Computed values

crystal & symmetry & theory & remark & result \\
\hline
tetragonal W4Ir5Zn & P4/mmm, tetragonal & r2SCAN meta-GGA & metallic, and in good metals electrons carry most of the heat & B/G 1.80; longitudinal speed of sound 5.28 km/s; S-wave velocity V_S 2.98 km/s; mean sound velocity v_m 3.32 km/s; θ_D 404 K; minimum phonon thermal conductivity 1.0 W m⁻¹ K⁻¹ \\
triclinic V2Ni13 & P-1, triclinic & r2SCAN meta-GGA & - & formation energy from the elements -0.09 eV/atom \\
tetragonal TaNbNiRh & P4mm, tetragonal & r2SCAN meta-GGA & - & tantalum 5d density of states at the Fermi energy per eV per tantalum atom 0.40; niobium 4d density of states at the Fermi energy per eV per niobium atom 0.49; nickel 3d density of states at the Fermi energy per eV per nickel atom 0.34; rhodium 4d density of states at the Fermi energy per eV per rhodium atom 0.47 \\
tetragonal Cs3FeCl5 & I4/mcm, tetragonal & r²SCAN+U+rVV10 & - & electron DOS effective mass 12 m_0; conduction band effective density of states N_c at 300 K 1.1e+21 cm⁻³; gap to the next-higher conduction band in the same spin channel 0.00 eV; separation between E_c↑ and E_c↓ 1.25 eV; density-of-states mass m_d* for holes 12 m_0; effective valence band density of states (300 K) 1e+21 cm⁻³ \\
rhombohedral Ta7W & R-3m, rhombohedral & r2SCAN meta-GGA & - & elastic modulus c11 307 GPa; elastic modulus c12 170 GPa; elastic modulus c13 164 GPa; elastic modulus c33 308 GPa; elastic modulus c44 66.4 GPa; elastic modulus c14 -4.6 GPa \\
tetragonal Ti2Ni9Zn & P4/mmm, tetragonal & r2SCAN meta-GGA & - & optical dielectric constant (real part, 633 nm) -8.0; imaginary part of the dielectric function at 633 nm 42 \\
La5PdGe2 & Pbam & r2SCAN meta-GGA & - & interband ε_2 at 0.5 eV 64; interband ε_2 at 0.75 eV 43; interband ε_2 at 1 eV 30; interband ε_2 at 1.25 eV 27; interband ε_2 at 1.5 eV 25; interband ε_2 at 2 eV 17 \\
hexagonal CaLaNi6Pt2B2 & P6/mmm, hexagonal & r2SCAN meta-GGA & - & V_zz at the Ca nucleus 5.59 ×10²¹ V/m²; asymmetry parameter of the electric field gradient at Ca 0.00; modulus of the calcium nuclear quadrupole coupling e²Qq/h 5.51 MHz; highest-frequency Ca NQR line 1.18 MHz; V_zz at the La nucleus 26.8 ×10²¹ V/m²; asymmetry parameter of the electric field gradient at La 0.00 \\